Simulation summary

formula & symmetry & theory & result \\
\hline
V4Mn3Ir & Pmmm & r2SCAN meta-GGA & mean Bader basin volume (V) 11.1 Å³; mean Bader basin volume (Mn) 14.6 Å³; mean Bader basin volume (Ir) 21.2 Å³ \\
K2Hg3Ta2S8 & C2 & r2SCAN+rVV10 & mean Bader basin volume (K) 21.3 Å³; mean Bader basin volume (Hg) 24.7 Å³; mean Bader basin volume (Ta) 14.3 Å³; mean Bader basin volume (S) 31.3 Å³ \\